First-principles data

Ca₅Ag₄Ge (P4/mmm); r²SCAN; average partial charge on calcium by Bader partitioning 1.34 e; average partial charge on silver by Bader partitioning -1.28 e; average partial charge on germanium by Bader partitioning -1.56 e
DyZnAl (P6₃/mmc); r²SCAN; Al NQCC (absolute value) 8.06 MHz; highest NQR transition frequency for Al 2.42 MHz
CaAu₅In₂ (Immm); r²SCAN; average volume per atom 21.8 Å³/atom
LaZrPd2Sb2 (P-3m1); r²SCAN; magnetization M 0.00 Bohr magnetons per atom
GdYbRh₂B₂N₂ (P4mm); r²SCAN; N 2p partial density of states at the Fermi level per eV per N atom 0.10
Rb₆Au₃IBr₂ (C2/m); r2SCAN+rVV10; Vzz at the I nucleus -1.84 ×10²¹ V/m²; EFG asymmetry (I) 0.22; I NQCC (absolute value) 30.7 MHz; highest NQR transition frequency for I 9.11 MHz; Vzz at the Br nucleus -0.72 ×10²¹ V/m²; EFG asymmetry (Br) 0.85
CsMoO(P₂O₇) (P2₁/c); r2SCAN+U; ΔE_hull 0.0 meV atom⁻¹; ρ_calc 3.76 g/cm³
P2NHF4 (P21/c); r2SCAN+rVV10; 3p-projected electron count per P site in the occupied bands 1.7; barycentre of the filled part of the P 3p band referenced to the valence band edge Ev -3.72 eV; 2p-projected electron count per N site in the occupied bands 4.4; barycentre of the filled part of the N 2p band referenced to the valence band edge Ev -4.81 eV; 1s-projected electron count per H site in the occupied bands 0.5; barycentre of the filled part of the H 1s band referenced to the valence band edge Ev -6.88 eV
Pr4Mg7Ge6 (C2/m); r²SCAN; second-order elastic constant C44 49.3 GPa; second-order elastic constant C55 41.4 GPa; second-order elastic constant C66 52.8 GPa; second-order elastic constant C15 11.4 GPa; second-order elastic constant C25 -7.5 GPa; second-order elastic constant C35 -0.9 GPa
ThFeH₆ (R-3m); r²SCAN; electron effective mass for density of states calculations 3.9 mₑ; effective density of states at the conduction band edge at room temperature 1.9e+20 cm^-3; energy separation to the next conduction band 0.90 eV; hole effective mass 5.1 mₑ; hole density-of-states effective mass 18 mₑ; NV (300 K) 1.9e+21 cm^-3
MgMnSb2S4Br2 (C2/m); r2SCAN+rVV10; barycentre of the filled part of the S 3p band referenced to the valence band edge Ev -3.14 eV; 4p-projected electron count per Br site in the occupied bands 5.7; barycentre of the filled part of the Br 4p band referenced to the valence band edge Ev -2.55 eV
BaNiRu2O8 (C2/m); HSE06; maximum magnitude of the atomic-sphere moment μ(Ni) 1.63 μB; maximum magnitude of the atomic-sphere moment μ(Ru) 0.78 μB; maximum magnitude of the atomic-sphere moment μ(O) 0.20 μB
MgIr₄Ge₆ (I-42m); r²SCAN; shortest Ir–Ge distance 2.40 angstrom; shortest Mg–Ir distance 2.93 angstrom
YPd (Cmcm); r²SCAN (remark: metallic, and in good metals electrons carry most of the heat); electronic thermal conductivity κe at room temperature estimated using the Wiedemann-Franz law 47 W/(m·K); Pugh ratio (K/G) 3.20; longitudinal sound velocity vL 4.16 km/s; shear wave velocity 1.95 km/s; mean sound velocity vm 2.20 km/s; θ_Debye 232 K; minimum phonon thermal conductivity 0.57 W/(m·K)
ZrAs₂Te (Pm); r2SCAN+rVV10 (remark: elastically unstable); second-order elastic constant C11 135 GPa; second-order elastic constant C12 49.7 GPa; second-order elastic constant C13 5.6 GPa; second-order elastic constant C22 156 GPa; second-order elastic constant C23 6.3 GPa; second-order elastic constant C33 39.8 GPa
CsSrVS₄ (P2₁/m); r2SCAN + SOC; VB spin splitting 0.00 meV; valence-band spin-splitting constant 0.00 eV Å; conduction-electron spin splitting 0.00 meV; spin-splitting strength α in the conduction band 0.00 eV Å
RbYSi₂O₆ (C2/c); r2SCAN shifted to the HSE06 gap; refractive index at 589 nm at 26° to the c axis 1.66; refractive index nb at 589 nm 1.70; refractive index at 589 nm in a direction 37° from the a axis 1.70
LaRhPt (Imma); r²SCAN; free-carrier plasma energy without interband screening 3.83 eV; lowest of the three principal unscreened plasma energies 3.72 eV; ħω of the lowest plasmon 10.61 eV; plasmonic FOM (−Re ε/Im ε) at 633 nm 0.30; fraction of incident sunlight absorbed by an opaque specimen 40 %; visible light transmission (VLT) through a 10 nm film 22 %
RbLaGeSe₄ (P2₁); r2SCAN+rVV10 shifted to the HSE06 gap; n(0) 2.36; electronic contribution to the dielectric constant 5.56; n(589 nm) 2.52; optical anisotropy Δn in the long-wavelength limit 0.109; Δn at 589 nm 0.159; direct optical absorption onset E_onset at 1 μm⁻¹ 2.76 eV
Ti₄CoNi (P4/mcc); r²SCAN; heat of formation -0.21 eV per atom
C₇H₆ClN₅Zn (Cc); r2SCAN+rVV10; Pugh ratio (K/G) 3.10; longitudinal sound velocity vL 3.65 km/s; shear wave velocity 1.73 km/s; mean sound velocity vm 1.95 km/s; θ_Debye 257 K; minimum phonon thermal conductivity 0.78 W/(m·K)
Ag₂SeCl (P2₁/c); r2SCAN shifted to the HSE06 gap; refractive index at 589 nm in a direction 20° from the a axis 2.55; refractive index nb at 589 nm 2.93; refractive index at 589 nm at 27° to the c axis 3.44
Pd₇As₂Se₂ (C2/m); r²SCAN; worst-axis ρ0λ 26.5 ×10⁻¹⁶ Ω m²
CaAu₂Zn (Pnma); r²SCAN; density of states at the Fermi energy 0.36 per eV per atom